When monoclinic Be1 Cl3 Li1 in C2/m, #12 (gap: HSE06, wavelength: 589, thickness: 500) is calculated with r2SCAN+rVV10 with independent particles and HSE06's gap, at long wavelengths, the static refractive index in the independent-particle approximation is 1.70 and the zero-frequency birefringence at the independent-particle level is 0.024.